DFT results

| Compound | Space group | Method | Poisson's ratio (Voigt–Reuss–Hill average) | Polycrystalline longitudinal sound velocity [km/s] | Transverse acoustic velocity vT in polycrystalline form [km/s] | θD from the mean sound velocity [K] |
|---|---|---|---|---|---|---|
| cubic ZrRuFeSi | F-43m | DFT-PBEsol | 0.303 | 6.608 | 3.512 | 488.8 |
| cubic Rb3CoH6 | Fm-3m | DFT-PBEsol | 0.245 | 3.632 | 2.111 | 283.2 |
| cubic Ba2IrZnS6 | Fm-3m | DFT-r2SCAN | 0.393 | 4.170 | 1.754 | 209.7 |
| cubic Ca2AlNbO6 | Fm-3m | DFT-HSE06 | 0.254 | 8.863 | 5.093 | 752.3 |